{"compound": "Ba2Sr(PO4)2", "space_group": "R-3m", "method": "DFT-r2SCAN", "theoretical band-gap energy [eV]": 6.1}
{"compound": "2H-GeSi", "method": "DFT-r2SCAN", "theoretical band-gap energy [eV]": 0.7, "experiment": "Si0.5Ge0.5 (alloy, amorphous): optical gap 1.43 eV (film, hydrogenated a-Si,Ge:H, about 50 at.% Ge, magnetron sputtered, Tauc plot)"}